Computed values

| Crystal | Symmetry | System | Method | Electron effective mass [m_e] |
|---|---|---|---|---|
| Br2 H2 K2 Sr1 | P4/mmm | lattice parameters set to K$_2$CaH$_2$Br$_2$ values | PBE+D3 | 0.70 |